According to r2SCAN with half a core hole, an O atom (neighbours Ga at 1.83 Å (which has 4 O), Ga at 1.83 Å (4 O), Zn at 2.05 Å (5 O)) in Ga-Zn-O in the amorphous phase (Ga:Zn at. ratio 1:1) (no defects, quench #1, broadening = 1 eV, energy calibrated to expt. ZnO peak) (remark: such values missed their lab check; a learned potential made the glass) has an O K-edge absorption threshold (taken at a cross-section of 0.25 Mb) of 532.71 eV, an E_centroid (O K-edge XAS, 528–548 eV) of 539.15 eV, an O K-edge NEXAFS peak position (1st of 3) of 535.7 eV, an energy of the 2nd of 3 maxima in the oxygen K-edge X-ray absorption spectrum of 537.7 eV and a hν at O K-edge XAS peak 3 of 3 of 540.9 eV.
According to transition-state theory with Eckart tunneling on r2SCAN-D4//ωB97X-D3(BJ), the gas-phase reaction Al(CH3CH(CH3)O)(CH3)2 + SiF(OSiH3)3 → Al(CH3CH(CH3)O)(CH3)F + Si(CH3)(OSiH3)3 (second reactant: a molecular model of a fluoride; surface modeled: silica) (remark: not checked against measurements; a lower saddle may exist) has a log₁₀ of the second-order rate constant (cm³ molecule⁻¹ s⁻¹) in the infinite-pressure limit at 100 °C of -24.7, a log₁₀ of the second-order rate constant (cm³ molecule⁻¹ s⁻¹) in the infinite-pressure limit at 200 °C of -23.3, a log₁₀ of the second-order rate constant (cm³ molecule⁻¹ s⁻¹) in the infinite-pressure limit at 300 °C of -22.4 and a log₁₀ of the second-order rate constant (cm³ molecule⁻¹ s⁻¹) in the infinite-pressure limit at 400 °C of -21.6.
According to r2SCAN+rVV10, the etch step (*Ge)(*Si)GeF2 + H(g) → (*Si)GeHF2 + *Ge• (H• breaking the Ge-Ge back bond; once the site has reacted with 1 F2) on Si0.5Ge0.5(100)-(2×1), with one F on each dimer atom (at a site with one Ge that starts bonded to F at 1.72, F at 1.78, Si at 2.40 and Ge at 2.43 Å, whose 2.43 Å bond breaks, 1.22 nm² cell) (remark: its k-points omit Γ, so the gap may be too wide; one random arrangement of the alloy) has a calculated band gap of the thin slab before the reaction step, including surface states of 1.49 eV and a calculated bandgap of the thin slab with surface states in the adsorbed-product configuration of 0.59 eV.
According to LC-ωPBE-D3(BJ)/SMD//B3LYP-D4 with no outer waters and a literature proton hydration energy, [Cd(C2H5O7P2)(H2O)4]⁻ = [Cd(C2H4O7P2)(H2O)4]²⁻ + H⁺ (aqueous) (ligand, in any protonation state: 1-hydroxyethane-1,1-diphosphonate) (remark: the same calculation in ωB97M-V/SMD missed its lab check; the method's mean absolute error on like measurements is 4.1 log units) has a pKa (25 °C) of 12.7.
According to RPBE ΔSCF on r2SCAN+rVV10 geometries, an As atom (bonded to 2 H and C, and to Cu of the surface) of intact adsorbed AsH2(tBu) on bare Cu(111) (coverage 1.14 per nm²) (remark: its lab check passed, but had no case like this; its calibration, in a metal, may not carry over) has a binding energy of the As 3d5/2 photoemission line (zero at the Fermi level, calibrated using one measured line) of 42.45 eV.
According to HISS, the H(i)–Ca(Hf) center in monoclinic hafnium dioxide (space group P21/c, #14) (μ_tot(q = +1) = 0 μB, μ_tot(q = 0) = 1 μB, q = 0 in a metastable atomic configuration) (remark: one charge is never the lowest (negative U); this method missed its lab check) has a transition level ε(+1/0) measured from the VBM of 1.69 eV and a transition level ε(+1/0) measured down from the CBM of 4.89 eV.
According to r2SCAN+rVV10, a gain peak (mostly the antisymmetric deformation of CH3 bonded to Pt) in the infrared difference spectrum (after less before, reacting groups only, field normal to the surface, 20 cm-1 line width) of the step Pt(MeCp)Me3 → Pt(MeCp)Me2* + Me* on O/Ru(0001) at θ = 1/4 ML, hcp hollow sites, (2×2) (A_cell = 1.0 nm²) (remark: not checked against measurements; the product may have lower forms) has a per-cell gain in infrared absorption intensity, given as that of one equally tall line of 2.5 km/mol.
According to DFT (r2SCAN), the C(O)–C(Al) center in sapphire (aluminium oxide) (charge 0, C1 symmetry, atom: the other of the defect's two C, with 1 C and 2 O as neighbours) has a largest eigenvalue of the on-site force-constant matrix (all other atoms held fixed) of 70.6 eV/Å², an on-site force constant along the intermediate principal axis (all other atoms fixed) of 38.6 eV/Å² and a smallest eigenvalue of the on-site force-constant matrix with all other atoms held fixed of 20.2 eV/Å².